{"compound": "In5P3S3", "space_group": "Pmm2", "method": "r²SCAN+rVV10", "volume [Å³/atom]": 26.2}
{"compound": "SrPdPtBi2", "space_group": "P21/m", "method": "r²SCAN+rVV10", "volume [Å³/atom]": 25.1}
{"compound": "Cu23Ag17", "space_group": "P1", "method": "r²SCAN", "volume [Å³/atom]": 14.0}
{"compound": "RhIr3", "space_group": "I4/mmm", "method": "r²SCAN", "volume [Å³/atom]": 14.1}